Computed values

- film of L10 MnPt(110) on hexagonal YCu₅(101̄0): r2SCAN+rVV10 work of separation 3.24 J/m^2, d_min (film–substrate) 2.52 angstrom, work function difference (MnPt minus YCu₅) 1.18 eV